formula, space group, system, functional, remark, result
unsupported (100) nanosheet comprising 8 cationic layers of t-Hf0.5Zr0.5O2 (P42/nmc), -, "hkl relative to a 3.6 Å × 3.6 Å × 5.2 Å cell, alternating Hf and Zr cation planes, each surface covered with 5 H2O per 37 Å² cell", r2SCAN+rVV10, not checked against measurements; some molecules are loosely bound and turn easily; sensitive to the arrangement of H, magnitude of the vacuum-level step across the film 0.67 eV
"breaking of the germanium–silicon bond of GeH2(SiH3)-SiH3, a cluster mimicking SiGe, by the F⁻ anion with the NH4⁺ cation in water", -, "reactants plus 3 explicit H2O, preformed etchant complex conc. 1 M, direct non-adduct route", PBE0-D3(BJ)/SMD//B3LYP-D4, this method missed its lab check; the change with temperature is unreliable; ωB97M-V's barriers for Ge and SiGe are far above those from measured etch rates, log10 of the reaction rate per bond in 1/s from the Eyring equation at 80 °C with the preassociated etchant complex at 1 M -14.4
first transition state in the aqueous cleavage of the Si-Si bond of SiH2(OH)-Si(SiH3)2GeH3 (a cluster model of SiGe) by OH⁻, -, "3 further explicit waters, etchant at 1 mol/L, associative path; at this point: Si-O forms", B3LYP-D4/C-PCM, -, "Si–Si distance to the leaving group 2.345 Å; imaginary frequency magnitude 128 1/cm; Si-O distance (forming bond) 2.449 Å; ∠(forming bond, bond to LG) 82 degrees"
one Rh atom on free-standing monolayer 1H-WS2 with two neighbouring S vacancies in the upper face, -, -, r2SCAN+rVV10, this method missed its lab check, "binding strength at the deepest site, measured from the isolated atom (positive if bound) 4.95 eV; ETS (through-sheet penetration, free atom = 0) -1.06 eV; most favorable site energy measured from bulk rhodium 0.83 eV; energy of the penetration transition state referenced to bulk Rh 4.73 eV; energy of the most strongly bound site measured from the adatom state on the pristine sheet -2.28 eV; transition-state energy for passing through the sheet, relative to an adatom on the pristine sheet 1.62 eV"
"W (110), bare", -, "tetraisopropoxohafnium adsorbed on a full inhibitor layer of (dimethylamino)trimethylsilane (bound by SiMe3(NMe2) → SiC5H14N* + ½ H2; 2.0 per nm²), less one molecule per cell,, 1.48 nm² periodic slab model", r2SCAN+rVV10, not checked against measurements, "adsorption energy of the intact molecule, negative when bound -1.22 eV"
Mo(110) with adsorbed HF, -, -, rev-vdW-DF2, -, zero-point energy change on adsorption (ΔZPE) 0.01 eV; total net Bader charge summed over the adsorbate atoms -0.13 e; work function change upon adsorption at one adsorbate per 1.12 nm² 0.02 eV; wavenumber of the stiffest harmonic adsorbate mode 3126 1/cm
"amorphous mixed oxide of indium, gallium and zinc in the atomic proportions 3:2:1", -, "O atom (bonded to 2 Ga and 1 Zn at 1.79 to 2.06 Å), quenched structure 2, no defects", HSE06 on r2SCAN geometries, such values missed their lab check; a learned potential made the glass, C_Q(¹⁷O) 4.19 MHz
gaseous GeClBr, -, name: bromochlorogermylene, ωB97X-D3(BJ), -, ZPE 0.053 eV
bare (0001)-oriented ruthenium surface, -, "O atom (in C6H5CoO; bonded to C, and to Ru of the surface) of reacted CoCp(CO)2 (split into C6H5CoO (on Ru) and CO (on Ru)), at a coverage of 0.99/nm²", r2SCAN ΔSCF on r2SCAN+rVV10 geometries, not checked against measurements; other products may be lower, "core-level O 1s binding-energy shift (relative to O bonded to C in gaseous CoCp(CO)2, after adding the adsorbate-free surface's work function) -3.11 eV; initial-state part of the O 1s shift (relative to O bonded to C in gaseous CoCp(CO)2, after adding the adsorbate-free surface's work function) 0.09 eV; final-state (screening) part of the O 1s shift (relative to O bonded to C in gaseous CoCp(CO)2, after adding the adsorbate-free surface's work function) -3.20 eV"
"GaN (hexagonal, P63mc) with 6.25% Si occupancy on the N site (2.7×10²¹ cm⁻³)", -, "neutral dopants arranged periodically, fixed undoped r2SCAN cell, without spin-orbit interaction", r2SCAN meta-GGA, not checked against measurements, M_tot per dopant 0.54 μB; local spin moment m_Si 0.11 μB; magnetic moment on the nearest neighbors of Si 0.10 μB
bare a-InGaZnO4, -, "surface Zn atom (bonded to 3 O, and to Cl of the adsorbate; 1.2 Å below the adsorbate-free surface's top heavy atom) beside intact adsorbed SiCl4, at a coverage of 0.86/nm²", PBEsol ΔSCF on r2SCAN+rVV10 geometries, "its lab check passed, but had no case like this; one small patch, and a learned potential made the glass; at best metastable, as a reacted form is lower", zinc 2p3/2 core-electron binding energy shift (ΔCEBE) from the same level in the substrate 1.12 eV
wurtzite AlN, P63mc, "interstitial O, charge 0, atom: N with 1 O at 1.47 Å and 3 Al at 1.84 to 2.00 Å, 1.5 Å from the defect", r2SCAN meta-GGA, -, net Bader charge on N in the ground state -1.41 e; change in N Bader charge relative to the perfect crystal 0.99 e
amorphous HfO2 with 6.7 OH per nm², -, "reaction [C6H5N]H* + Hf(NEtMe)4 → [C6H5N]Hf(NEtMe)3* + HNEtMe (Hf(NEtMe)4 = tetrakis(ethylmethylamido)hafnium) at a full inhibitor layer of aniline (bound by aniline + OH* → C6H6N* + H2O; 4.2 per nm²), less one molecule per cell,, 1.19 nm² cell, gas at 10 Pa", transition-state theory on HSE06-D3(BJ)//r2SCAN+rVV10, not checked against measurements; crowded by its periodic images; one patch of a glass that a learned potential made; with estimated vibrations, Arrhenius activation energy for reaction from the adsorbed state (250 °C) 1.09 eV; base-10 logarithm of the unimolecular rate constant from the adsorbed state in s⁻¹ at 250 °C 2.5
"NiSi2-on-NiSi2(111) thermal ALD (Si-terminated starting surface, Ni(CH2CHCH2)2 pulse, then Si2Cl6 pulse, then H2 pulse)", -, "doses: 10 Pa for 2 s then 100 Pa for 10 s then 100 Pa for 10 s, with 5 s purges", a mean-field microkinetic model on RPBE//rev-vdW-DF2 (worse than guessing on published processes), "this model missed its lab check; growth from the precursor alone may be false; the model has no sink for the precursor's carbon, so any that stays limits growth; saturation is unsure, as dense layers rebuild the surface; unlimited, CVD-like growth from an endless supply of gas, off the film's composition", net Ni atom uptake per ALD cycle at 400 °C 1200 atoms/nm²; net Si atom uptake per ALD cycle at 400 °C 0.00 atoms/nm²
freestanding (111)-oriented monoclinic ZrO2 (P21/c) thin film with a thickness of 8 cation layers, -, each face losing 4 O per 49 Å² and gaining 2 F for every O lost, r2SCAN+rVV10, not checked against measurements, mean QTAIM charge of the cations in cation plane 1 from the surface (top and bottom averaged) 2.76 e; mean QTAIM charge of the cations in cation plane 2 from the surface (top and bottom averaged) 2.67 e; mean QTAIM charge of the cations in cation plane 3 from the surface (top and bottom averaged) 2.67 e; mean QTAIM charge of the cations in cation plane 4 from the surface (top and bottom averaged) 2.67 e
amorphous Al2O3 with 7.2 OH per nm², -, "reaction [C6H5N]H* + MoO2Cl2 → [C6H5N]MoO2Cl* + HCl at a full inhibitor layer of aniline (bound by aniline + OH* → C6H6N* + H2O; 4.5 per nm²), less one molecule per cell,, 1.11 nm² cell, gas at 10 Pa", transition-state theory on optB88-vdW//r2SCAN+rVV10, not checked against measurements; one patch of a glass that a learned potential made; the slab has a lower form; with estimated vibrations, "log10 of the net rate per site in s⁻¹ at 250 °C, ignoring competing reactions -1.4; log10 of the net rate per site in s⁻¹ at 400 °C, ignoring competing reactions -1.4; log10 of the net rate per site in s⁻¹ at 550 °C, ignoring competing reactions -1.3"